Calculations on Mn at the Cu(111)/TiN(111) coincidence interface with Ti-terminated TiN (solute on the most compressed Cu site, one per 0.66 nm², 4:3 cell match, 30° rotation, TiN strain -2.4% and -2.4%) with r2SCAN meta-GGA (remark: not checked against measurements; an idealized interface, with no sites tried inside the TiN) yield a segregation energy from a substitutional site in bulk Cu (negative if bound) of 0.00 eV.
Calculations on the fcc Rh(111) / 7 atomic planes of Ta-terminated rock-salt TaN(111) / fcc Cu(111) junction (bottom-to-top order, 12:9:13 commensurate interface supercell (surface cells per layer), max. strain 1.2%, layer-to-layer twist of close-packed rows 30°, then 14°) with GGA-PBEsol (remark: the same calculation in r2SCAN missed its lab check; an idealized interface; a layer is distorted or partly rebuilt; a lower structure may exist) yield a work of adhesion (between the lower Rh and the TaN) of 6.04 J/m² and a work of adhesion (between the TaN and the upper Cu) of 4.31 J/m².
With ωB97X-D3(BJ), we obtain for gaseous CoCpCl a dipole moment of 3.73 D.
With ωB97X-D3(BJ), we obtain for gaseous La(iPr-fmd) (name: (N,N'-diisopropylformamidinato)lanthanum) (remark: a ground state's spin is unsure) a La-N distance (center to ligand) of 2.420 Å and a N-La-N angle of 56 degrees.
Calculations on the gas-phase dissociative electron attachment e⁻ + MoCpCl(CO)2 → MoCp(CO)2⁻ + Cl with r2SCAN-D4//ωB97X-D3(BJ) (remark: not checked against measurements; a ground state's spin is unsure) yield a thermochemical threshold energy at 0 K of 2.35 eV.
Calculations on Mo(NH)I* on the Mo/N-terminated β-Mo2N(001) surface with RPBE//rev-vdW-DF2 (remark: the same calculation in rev-vdW-DF2 missed its lab check; the program warned about an electronic state) yield a formation energy (against Mo(s), HI(g), NH3(g) and H2(g)) of -0.91 eV.
Calculations on substitutional Mg on the Hf site in m-hafnia (ground-state configuration in each charge state) with HSE06 hybrid DFT (remark: not checked against measurements) yield a change in formation energy at a hydrostatic volume change of -1.5% (charge -2, Fermi level at the valence band top) of 49 meV, a change in formation energy at a hydrostatic volume change of +1.5% (charge -2, Fermi level at the valence band top) of -23 meV, a change in formation energy at -2% biaxial strain in the (001) plane (charge -2, Fermi level at the valence band top) of 162 meV, a change in formation energy at +2% biaxial strain in the (001) plane (charge -2, Fermi level at the valence band top) of -124 meV, a change in formation energy at -1% strain under uniaxial stress along [100] (charge -2, Fermi level at the valence band top) of 85 meV and a change in formation energy at +1% strain under uniaxial stress along [100] (charge -2, Fermi level at the valence band top) of -84 meV.
Calculations on Si-site In at the (111) ISF in silicon carbide (F-43m) (in the q = -1 charge state) with PBEsol on rescaled r2SCAN geometries (VASP) (remark: not checked against measurements; uncertain by about 0.01 eV from the potential step across the fault) yield a segregation energy (on the site nearest the fault plane, negative if bound, from the side of the polar fault on which the guest's energy is lower) of 0.057 eV and a segregation energy (on the lowest site near the fault, negative if bound, from the side of the polar fault on which the guest's energy is lower) of -0.038 eV.
With transition-state theory on HSE06-D3(BJ)//r2SCAN+rVV10, we obtain for the reaction O-[C3H9Si]* + Hf(NO3)4 → O-Hf(NO3)3* + [C3H9Si]NO3 at a full inhibitor layer of (dimethylamino)trimethylsilane (bound by SiMe3(NMe2) + H* → SiC3H9* + C2H7N; 2.8 per nm²) on amorphous SiO2 with 4.1 OH/nm² (1.45 nm² supercell, gas pressure 10 Pa) (remark: not checked against measurements; one patch of a glass that a learned potential made; the slab has a lower form; with estimated vibrations) a log10 of the net rate per site in s⁻¹, ignoring competing reactions (150 °C) of -23.4, a log10 of the net rate per site in s⁻¹, ignoring competing reactions (250 °C) of -19.4 and a log10 of the net rate per site in s⁻¹, ignoring competing reactions (350 °C) of -16.7.
Calculations on a vacant Si site near the interface between a pseudomorphic Si0.75Ge0.25 layer and its Si(001) substrate (4.8 Å on the Si side of interface 1, site bonded to 4 Si atoms) with HSE06 hybrid DFT (remark: one site in one model; this method missed its lab check) yield an isotropic Si-29 hyperfine coupling of the atom with the most spin (charge state -1) of -364.8 MHz.
With RPBE on rescaled rev-vdW-DF2 geometries, we obtain for Mo in place of one Ni atom 4.4 Å below the Ni-terminated δ-Ni2Si(100) surface (axes b < a < c) (remark: the same calculation in rev-vdW-DF2 missed its lab check on pure metals; the clean slab may be magnetic) a substitution energy (Mo taken from solid Mo, Ni returned to ferromagnetic solid Ni) of 0.95 eV.
With harmonic transition-state theory on rev-vdW-DF2, we obtain for the loss of one O atom from adsorbed MoOF2 to the Mo(111) surface, leaving MoF2* and O* (remark: this method missed its lab check on barriers) a log10 of the forward rate constant in s⁻¹ (200 °C) of 5.0, a log10 of the forward rate constant in s⁻¹ (300 °C) of 6.5, a log10 of the forward rate constant in s⁻¹ (400 °C) of 7.5 and a log10 of the backward rate constant in s⁻¹ (300 °C, per site at unit coverages) of 7.3.
Calculations on an O atom (bonded to 2 In and 2 Ga; 3.73 Å from the defect) at an O vacancy (charge 0; the missing O was bonded to 4 In; nearest metals In at 1.9 Å, In at 2.1 Å, In at 2.2 Å, Ga at 3.3 Å and In at 3.6 Å) in amorphous In-Ga-O with In:Ga = 1:2 with LAK on r2SCAN geometries (remark: such values missed their lab check; a learned potential made the glass) yield a quadrupole coupling C_Q of ¹⁷O of 3.06 MHz.
Calculations on an O atom (bonded to 1 In and 2 Ga; 3.04 Å from the defect) at interstitial H (charge -1; as a hydroxyl; nearest metals Ga at 2.4 Å, Ga at 2.4 Å, In at 2.5 Å, In at 2.6 Å and Ga at 3.0 Å) in amorphous In-Ga-O with In:Ga = 1:5 with r2SCAN meta-GGA (remark: such values missed their lab check; a learned potential made the glass; metals trap two of the electrons, and in HSE06 such forms are almost never as stable as charge +1) yield a quadrupole coupling C_Q of ¹⁷O of 6.09 MHz and a field-gradient asymmetry η of 0.34.
Calculations on substitutional B on the Hf site in 1T-hafnium disulphide with HSE06 hybrid DFT (remark: not checked against measurements) yield a highest stable charge of 1 e and a lowest stable charge of -1 e.
Calculations on AlCl4 on the Al-terminated (110) surface of Al3Ta with rev-vdW-DF2 (remark: this method missed its lab check) yield a formation energy (against Al(s), HCl(g) and H2(g)) of -6.78 eV.
With r2SCAN+rVV10, we obtain for one Sb atom on a free-standing pristine PtS2 monolayer with the octahedral 1T structure (at its adsorption site) a Bader charge of Sb of 0.83 e, a Hirshfeld moment of Sb of 0.52 μB, a net spin moment of 1 μB, a shortest Sb-S distance of 2.40 Å and a shortest Sb-Pt distance of 2.61 Å.
Calculations on the initial uptake of RuO4 after the inhibitor 1,2,4-triazole (100 Pa; a layer with a one-molecule gap in each cell wherever it stays) on bare TiN(100) vs. a-SiO2, σ(OH) = 4.1 nm⁻² (precursor partial pressure 10 Pa) with transition-state theory on r2SCAN+rVV10 (no better than guessing on published processes) (remark: this method missed its lab check on sticking probabilities; first steps on ideal surfaces, not a film's selectivity; one patch of a glass that a learned potential made; the limits are for a further step that takes 1 s or no time; the slab has a lower form; this approach missed its lab check on selectivity; uptake on TiN(100) may be too high) yield a lower limit of log10 of the uptake rate on TiN(100) over that on SiO2 (150 °C) of 11.3, a lower limit of log10 of the uptake rate on TiN(100) over that on SiO2 (250 °C) of 10.0, a lower limit of log10 of the uptake rate on TiN(100) over that on SiO2 (350 °C) of 9.1, a upper limit of log10 of the uptake rate on TiN(100) over that on SiO2 (150 °C) of 23.4, a upper limit of log10 of the uptake rate on TiN(100) over that on SiO2 (250 °C) of 22.0 and a upper limit of log10 of the uptake rate on TiN(100) over that on SiO2 (350 °C) of 21.1.
With r2SCAN+rVV10, we obtain for Si-doped t-Hf0.5Zr0.5O2 (P42/nmc, 6.25% Si on cation sites) (epitaxially strained to the (111) plane of the polar phase at +1% biaxial strain, in its own lowest-energy orientation, single Hf15Zr15Si2O64 SQS) (remark: the tetragonal cell is distorted, and is tetragonal only on average) a mean Born effective charge of Si of 3.80 e, a mean Born effective charge of Hf of 5.23 e, a mean Born effective charge of Zr of 5.33 e and a mean Born effective charge of O of -2.59 e.
Calculations on the loss of one H atom from adsorbed N(CH3)2 to the Al/Ir-terminated IrAl(110) surface, leaving CH3NCH2* and H* with harmonic transition-state theory on optB88-vdW//rev-vdW-DF2 (remark: the same calculation in rev-vdW-DF2 missed its lab check on barriers) yield a log10 of the forward rate constant in s⁻¹ (200 °C) of 8.5, a log10 of the forward rate constant in s⁻¹ (300 °C) of 9.2, a log10 of the forward rate constant in s⁻¹ (400 °C) of 9.8 and a log10 of the backward rate constant in s⁻¹ (300 °C, per site at unit coverages) of 4.1.
Calculations on a free-standing (110) slab of nonpolar orthorhombic (Pbcn) Hf0.5Zr0.5O2 with 2 cation layers (indexed with a = 5.0 Å, b = 5.7 Å, c = 5.2 Å, alternating Hf/Zr layers, no adsorbates) with one-shot HSE06 on r2SCAN+rVV10 orbitals and geometries (remark: not checked against measurements; the film left that phase as it relaxed, and what it became depends on the search; the k-mesh can miss a band edge) yield an ionisation energy (mean of both faces) of 7.36 eV, an electron affinity (mean of both faces) of 1.55 eV and a computed band gap (counting any surface states) of 5.81 eV.
Calculations on the gas-phase oxidative addition Ir(C2H4)(acac) + NH3 → IrH(C2H4)(acac)(NH2) (acac: acetylacetonate) with ωB97X-D3(BJ) yield a Hirshfeld charge on the Ir in the first reactant of 0.18 e, a N-H distance (reacting bond in the second reactant) of 1.01 Å, a N-H Mayer bond order (reacting bond in the second reactant) of 1.00 and a Hirshfeld charge on the N in the second reactant of -0.33 e.
Calculations on Ti(CH3CH(CH3)OH)(CH3CH(CH3)O)2(NH) adsorbed on N/Ti-terminated TiN(100) with rev-vdW-DF2 (remark: this method missed its lab check) yield a formation energy (against Ti(s), CH4(g), H2O(g), NH3(g) and H2(g)) of 0.48 eV.
With r2SCAN + spin-orbit coupling, we obtain for Zr5Pb3Si (P63/mcm) (cell and coordinates from the r²SCAN meta-GGA) a mean Fermi velocity of 3.19 ×10⁵ m/s.